Simulation summary

At the r2SCAN+rVV10 level, In2ZrSe2 [P-3m1] shows a volume of 25.5 Å³ per atom. At the r2SCAN+rVV10 level, the (001) ordered Sn<sub>0.5</sub>Ge<sub>0.5</sub>OF<sub>2</sub> surface [P-1] shows a semilocal ionisation energy of 10.66 eV and a semilocal electron affinity of 7.17 eV. According to r2SCAN meta-GGA, TcAs [P2<sub>1</sub>3] has a net moment of 0.00 μB per atom. According to r2SCAN meta-GGA, Cu<sub>3</sub>KS<sub>2</sub> [C2/m] has an electronic permittivity by r2SCAN of 7.18.